* Hf2TiNb4C5 (C2/m): r2SCAN volume 13.1 Å³/atom
* Sc6GeC2Se3 (C2/m): RPBE adsorption energy of N by RPBE -0.86 eV
* La₅Se₅S₂ (C2/m): PBEsol shear modulus 27 GPa, Young's modulus 72 GPa
* Ag16Mg7PdSi8Se32 (P1): HSEsol volume 24.3 Å³/atom
* PtCs₂Te₃ (Cmcm): HSE06 calculated least direct gap 1.22 eV, calculated band gap with spin-orbit coupling 1.20 eV
* MgGe2S2 (P-3m1): r2SCAN formation energy -0.80 eV/atom
* HfInCuS₄ (Imma): HSE06 calculated least direct gap 1.26 eV
* Nb₈BeCa₇F₄₈ (R3m): r2SCAN (remark: the magnetic order is undecided) largest atomic moment 0.53 μB, magnetisation 0.08 T, lead of parallel spins over the best other order 0.0 meV per magnetic atom